We ran PBE+U on SnGeSi₂O₈ (No. 71) and found that its average electron effective mass is 0.26 m_e. When BaNb₂P₂O₁₁ (No. 166) is calculated with PET-OMat-S+D3(BJ) (machine-learned potential), the Voigt–Reuss–Hill shear modulus is 49.45 GPa, the Young's modulus (Voigt–Reuss–Hill average) is 123.0 GPa, the elastic modulus C11 is 185.5 GPa, the elastic modulus C12 is 68.72 GPa, the elastic modulus C13 is 40.82 GPa and the elastic modulus C33 is 96.36 GPa. We ran DFT-LDA on Co₃NiSiGe (No. 6) and found that its DOS within ~0.4 eV of EF is 0.978 states/eV per atom, its spin polarization P close to the Fermi level is -12.45 % and its largest local spin magnetic moment μ_spin is 0.369 μ_B. When MnFe₂Co₂ (No. 69) is calculated with MEAM (force field) (remark: without LO-TO splitting), the top zone-centre optical mode is 282 cm⁻¹.